r2SCAN+D3(BJ) gives cubic BN in F-43m, no. 216 an average electron effective mass of 0.37 m_0.

PBE+D4 predicts that zincblende BeS (under 9 GPa pressure) has an average electron effective mass of 0.35 m_0.

r2SCAN gives Ga2S3 in R-3c an average electron effective mass of 0.11 m_0.

PBEsol gives trigonal HfSiC2 in P3m1, no. 156 an average electron effective mass of 0.34 m_0.

PBEsol predicts that tetragonal MgHgS2 in P-4m2, no. 115 (+2% biaxial strain parallel to (001), zero out-of-plane strain) has an average electron effective mass of 0.13 m_0.

PBEsol gives trigonal YGaN2 in P3m1, no. 156 an average electron effective mass of 0.14 m_0.

PBE+D3(BJ) gives cubic Ga3BP4 in P-43m, no. 215 an average electron effective mass of 0.29 m_0.

r2SCAN predicts that tetragonal Al3P2As in I-4m2, no. 119 (constrained to the Ga3P2As lattice) (remark: doubtful) has an average electron effective mass of 0.32 m_0.

PBEsol gives half-Heusler LiMgAs (under 10 GPa pressure) an average electron effective mass of 0.28 m_0.

vdW-DF-cx gives HfPtSi in F-43m an average electron effective mass of 1.02 m_0.

PBEsol predicts that rocksalt MgS in Fm-3m, no. 225 (under 5 GPa pressure) has an average electron effective mass of 0.34 m_0.

SCAN predicts that tetragonal Al2PSb in P-4m2, no. 115 (under 1 GPa pressure) has an average electron effective mass of 0.26 m_0.

PBEsol predicts that tetragonal GeSi7 in P-4m2, no. 115 (remark: doubtful) has an average electron effective mass of 0.34 m_0.

PBE+SOC predicts that cubic K3Sb in Fm-3m has an average electron effective mass of 0.12 m_0.

WC gives rock-salt CaS in Fm-3m (-2% uniaxial strain along [001]) (remark: doubtful) an average electron effective mass of 0.40 m_0.

PBEsol predicts that cubic Mg3ZnSe4 in P-43m, no. 215 has an average electron effective mass of 0.16 m_0.

LDA gives 3C-SiC in F-43m, no. 216 (+2% (110) biaxial strain) an average electron effective mass of 0.30 m_0. Experimentally, unstrained SiC (zincblende, F-43m) has an electron mass of 0.31 m_e.

WC predicts that trigonal CaMg2Sb2 in P-3m1, no. 164 (-1.5% biaxial strain parallel to (0001), zero out-of-plane strain) has an average electron effective mass of 0.30 m_0.

LDA+U gives SnSiO4 in I-4 an average electron effective mass of 0.86 m_0.

LDA gives rhombohedral MoSeTe in R3m, no. 160 an average electron effective mass of 0.50 m_0.

r2SCAN predicts that perovskite KMgF3 (under 9 GPa pressure) has an average electron effective mass of 0.51 m_0.

PBEsol+D3 gives tetragonal Zn3S2Se in I-4m2, no. 119 an average electron effective mass of 0.16 m_0.

r2SCAN gives trigonal BaAlGeH in P3m1, no. 156 (-2% (0001) biaxial strain) an average electron effective mass of 0.52 m_0.

PBEsol gives BaMg2Sb2 in P-3m1 (at 3 GPa) an average electron effective mass of 0.31 m_0.